First-principles data

Calculations on tetragonal InGaAsSb [P4/mmm] (at 1 GPa) with DFT (LDA) yield a volume per atom of 22 Å³ per atom.